Formula & Symmetry & System & Method & Length of the most stretched Ge–Ge bond at 0% tensile strain [Å] & Length of the most stretched Ge–Ge bond at 1% tensile strain [Å] & Length of the most stretched Ge–Ge bond at 2.5% tensile strain [Å] & Length of the most stretched Ge–Ge bond at 5% tensile strain [Å] & Length of the most stretched Ge–Ge bond at 7.5% tensile strain [Å] & Length of the most stretched Ge–Ge bond at 10% tensile strain [Å] \\
\hline
Ge & Fd3̄m & relaxed [100] tensile loading at a fixed hydrostatic pressure of 4 GPa, with the pressurized crystal as the stress and strain reference & r²SCAN & 2.419 & 2.423 & 2.429 & 2.440 & 2.452 & 2.466 \\